Computed values

| Formula | Symmetry | Case | Theory | Remark | Result |
|---|---|---|---|---|---|
| Fe2 Mn1 Ni1 | P3m1 | - | HSE06 hybrid DFT | - | magnetic moment per atom 2.7 μB per atom |
| Fe1 Ni6 Pd2 (010) surface | C2/m | t_film = 7.1 Å | r2SCAN meta-GGA | - | electronic density of states near the Fermi level (within about 0.2 eV) 0.943 states/eV per atom; spin polarization near the Fermi level -73.20 %; highest spin magnetic moment among all atomic sites 3.401 Bohr magnetons |
| F6 K1 Li1 Rh1 (112̄0) surface | P312 | t_film = 7.8 Å | HISS | - | ionization potential (IP) 8.7 eV |
| As1 Cs1 Zn1 (112̄0) surface | P6̄m2 | t_film = 6.3 Å | DFT (PBEsol) | - | surface energy 0.4 J/m2 |
| Al1 Ca2 Ga3 Pt4 | P4̄m2 | neutral missing Pt atom (site 3 of 3), relative to the pure elements, supercell of 30 atoms | r2SCAN meta-GGA | - | formation enthalpy 2.9 eV |
| Co1 Rh7 | Fm3̄m | substitutional Fe impurity at the Co site, 1/4 substitution | r2SCAN meta-GGA | not the ground state | lattice parameter along the a axis 7.567 angstrom; ⟨d⟩ from the doped site to its 12 NNs 2.683 angstrom; volumetric strain based on volume per atom 0.238 % |
| Mn1 N1 | I4/mmm | substitutional As impurity at the Mn site, 1/16 substitution | MS-B86bl | - | electronic density of states near the Fermi level (within about 0.4 eV) 0.358 states/eV per atom; spin polarization near the Fermi level 0.90 %; total spin moment per cell 3.089 Bohr magnetons; highest spin magnetic moment among all atomic sites 3.418 Bohr magnetons |
| Cl1 H1 Mn1 O1 | Cmc2₁ | - | DFT-LDA | - | highest spin magnetic moment among all atomic sites 4.781 Bohr magnetons |